Calculated properties

crystal  space group  system  theory  remark  result
BiIrY  P31m, #157  neutral Y self-interstitial, 27-atom supercell  r2SCAN+D3(BJ)  -  D(E) averaged from about 0.4 eV below to about 0.4 eV above EF 0.396 states/eV per atom
Rh4Zn2SnSi  P4/mmm  neutral Rh vacancy, 32-atom cell  r2SCAN  -  D(E) averaged from about 0.4 eV below to about 0.4 eV above EF 0.314 states/eV per atom
CoRh9Cr2  P4/mmm, #123  Ni substitutional on Co, site fraction 1/4  r2SCAN  doubtful  D(E) averaged from about 0.4 eV below to about 0.4 eV above EF 1.062 states/eV per atom; spin polarisation of the electronic states near the Fermi level 22.30 %; total spin magnetic moment of the cell 19.04 Bohr magnetons; largest local magnetic moment (spin contribution) 2.638 Bohr magnetons
IrV3Zr2  P6_3/mmc, #194  -  r2SCAN+SOC  -  D(E) averaged from about 0.4 eV below to about 0.4 eV above EF 0.940 states/eV per atom
1T-PdTe2  -  Ir substitutional on Pd, 25% Ir-doped  LDA  -  D(E) averaged from about 0.4 eV below to about 0.4 eV above EF 0.443 states/eV per atom
NbHf2C3  P-3m1, #164  neutral vacancy on the Hf sublattice, 24-atom supercell  r2SCAN  -  D(E) averaged from about 0.4 eV below to about 0.4 eV above EF 0.277 states/eV per atom
PtPdSi2  P21/m  neutral Si vacancy (site 2 of 2), 32-atom cell  PBEsol  -  D(E) averaged from about 0.4 eV below to about 0.4 eV above EF 0.232 states/eV per atom
Mo6AgSe8  R-3  neutral Se vacancy (next to 4 Mo), 30-atom cell  PBEsol  -  D(E) averaged from about 0.4 eV below to about 0.4 eV above EF 0.593 states/eV per atom
Hf2Nb2CN3  P4/mmm  neutral C vacancy, 32-atom cell  r2SCAN  -  D(E) averaged from about 0.4 eV below to about 0.4 eV above EF 0.381 states/eV per atom
SnPtTa6  Pm-3, #200  -  PBEsol  -  D(E) averaged from about 0.4 eV below to about 0.4 eV above EF 1.099 states/eV per atom
NbTa2CN2  Cm, #8  -  r2SCAN  -  D(E) averaged from about 0.4 eV below to about 0.4 eV above EF 0.407 states/eV per atom
Co35Sb  P-6m2, #187  -  r2SCAN  -  D(E) averaged from about 0.4 eV below to about 0.4 eV above EF 0.821 states/eV per atom; spin polarisation of the electronic states near the Fermi level -65.86 %; largest local magnetic moment (spin contribution) 1.868 Bohr magnetons
InPdCa2  P4/mmm, #123  neutral interstitial H, 32-atom supercell  HSEsol  -  D(E) averaged from about 0.4 eV below to about 0.4 eV above EF 0.420 states/eV per atom
Au6La  C2/c, #15  neutral La on the Au site (site 2 of 3), 28-atom supercell  HSE06  -  D(E) averaged from about 0.4 eV below to about 0.4 eV above EF 0.322 states/eV per atom
NbZr3HfN5  I4mm, #107  Se substitutional on N (next to 4 Hf, 1 Nb and 1 Zr), site fraction 1/25  r2SCAN  -  D(E) averaged from about 0.4 eV below to about 0.4 eV above EF 0.328 states/eV per atom
GaLuY6O  F-43m, #216  -  WC  -  D(E) averaged from about 0.4 eV below to about 0.4 eV above EF 1.056 states/eV per atom
MoTa2ZrS8  Pmm2, #25  neutral vacancy on the S sublattice (next to 1 Ta and 2 Zr), 24-atom supercell  rVV10  -  D(E) averaged from about 0.4 eV below to about 0.4 eV above EF 0.500 states/eV per atom; total spin magnetic moment of the cell 0.000 Bohr magnetons; largest local magnetic moment (spin contribution) 0.000 Bohr magnetons
ordered Pt2Ge0.2Si0.8  C2/m, #12  -  PBEsol  -  D(E) averaged from about 0.4 eV below to about 0.4 eV above EF 0.263 states/eV per atom
Zn4MoZr  F-43m, #216  -  PBEsol  -  D(E) averaged from about 0.4 eV below to about 0.4 eV above EF 0.636 states/eV per atom
Hf3Si  Pm-3n, #223  -  PBEsol  -  D(E) averaged from about 0.4 eV below to about 0.4 eV above EF 1.071 states/eV per atom
SnGe15  P-42m  In substituting for Ge (site 1 of 6), 3.33% In  r2SCAN  -  D(E) averaged from about 0.4 eV below to about 0.4 eV above EF 0.102 states/eV per atom
Co8WTa3  P3m1, #156  -  r2SCAN  -  D(E) averaged from about 0.4 eV below to about 0.4 eV above EF 1.368 states/eV per atom
Ti7As2S2  Imm2  neutral Ti vacancy (3-fold site), 33-atom cell  HSE06  -  D(E) averaged from about 0.4 eV below to about 0.4 eV above EF 0.510 states/eV per atom
SnVS3Te  P3m1, #156  neutral S on the Te site, 24-atom supercell  LDA  -  D(E) averaged from about 0.4 eV below to about 0.4 eV above EF 0.464 states/eV per atom; spin polarisation of the electronic states near the Fermi level 59.70 %; total spin magnetic moment of the cell 4.421 Bohr magnetons; largest local magnetic moment (spin contribution) 1.194 Bohr magnetons